First-principles data

| compound | symmetry | case | theory | remark | result |
|---|---|---|---|---|---|
| antipolar orthorhombic (Pbca) HfO2 with Sr on 3.12% of the cation sites, compensating vacancies on 1.56% of the O sites and uncompensated vacancies on 1.56% of the O sites | - | stress-free, one quasi-random Hf31SrO62 cell | HSE06 on r2SCAN+rVV10 geometries | not checked against measurements | theoretical band gap (counting any defect levels) 2.58 eV |
| reaction Ru(cod)(CO)3* → Ru(cyclo[CCH2CH2CHCHCH2CH2CH])(CO)3* + H* on Ru(0001) precovered with 7.5 CO per nm² | - | 1.59 nm² cell, cod: 1,5-cyclooctadiene | harmonic transition-state theory on optB88-vdW//rev-vdW-DF2 | the same calculation in rev-vdW-DF2 missed its lab check on clean surfaces' barriers; may be too fast, as any rise to the separated fragments isn't counted | base-10 logarithm of the reaction probability per incident gas molecule at 300 °C, if not blocked by the layer 0.0 |
| pristine Ta(110) | - | surface Ta atom (bonded to H and 10 Ta, and to N and Si of the adsorbate; 0.2 Å above the adsorbate-free surface's top heavy atom) beside reacted trisilylamine (split into H3NSi3 (on Ta) and 6 × H (on Ta)), adsorbed at an areal density of 0.81/nm² | RPBE ΔSCF on r2SCAN+rVV10 geometries | its lab check passed, but had no case like this; other products may be lower | Ta 4f7/2 core-level binding energy relative to EF (calibrated against one experimental peak) 22.45 eV; tantalum 4f7/2 core-electron binding energy shift (ΔCEBE) from the same level in the substrate 0.88 eV |
| baddeleyite-type hafnium oxide | - | complex of tin incorporated on the hafnium sublattice and interstitial nitrogen, charge-state-specific ground-state geometry | DD-r2SCAN | the supercell may bias an open shell's anisotropy; not checked against measurements | rate of change of formation energy with (001) in-plane biaxial tensile strain at charge 0 -143 meV/%; dE_f/dε (uniaxial stress ∥ [100], tensile ε > 0, q = 0) 44 meV/% |
| N_O-H complex near the a-Al2O3/a-In3GaZn2O8 interface | - | distance from interface 1 into the amorphous In3GaZn2O8: 6.9 Å | r²SCAN | one site in one model; a metastable level in HSE06; the glass itself may hold the carrier; includes a wider rearrangement of the stack; the same calculation in HSE06 missed its lab check | (+4/+3) charge transition level above the a-In3GaZn2O8 VBM 0.78 eV |
| a-InGaZnO (In:Ga:Zn = 2:1:1) | - | In atom (bonded to 6 O; 2.42 Å from the defect) at interstitial H (charge -1; as a hydroxyl; nearest metals In at 2.4 Å, Ga at 2.5 Å, In at 2.8 Å, In at 2.8 Å and In at 3.2 Å) | HSE06 on r2SCAN geometries | such values missed their lab check, which had only other elements; a learned potential made the glass; it may ionize in a larger cell; metals trap two of the electrons, and in HSE06 such forms are almost never as stable as charge +1; includes a lasting rearrangement of the glass | ¹¹⁵In nuclear quadrupole coupling constant (C_Q) 183 MHz |
| bare anatase TiO2(101) | - | C atom (bonded to 3 H and Si; one of 3 alike) of intact adsorbed SiMe3(NMe2), coverage 0.86 per nm² | HSE06 ΔSCF on r2SCAN+rVV10 geometries | not checked against measurements | binding-energy offset of the C 1s XPS peak from that of C bonded to 3 H and one Si in gas-phase N-(trimethylsilyl)dimethylamine 0.19 eV |
| zirconia (ZrO2) | P42/nmc | tetragonal phase, pulled along [110] with every other stress component zero | r²SCAN | not checked against measurements; in r2SCAN an instability sets in before the peak | ε_eng at peak tensile stress 47.5 % |